DFT results

crystal, space group, theory, remark, result
BaSrGe, F-43m, HSE06, doubtful, orientationally averaged effective hole mass (harmonic average) 0.593 m0
SrCu2GeSi, I4mm, PBEsol, -, ρ(300 K) 10.0 μΩ·cm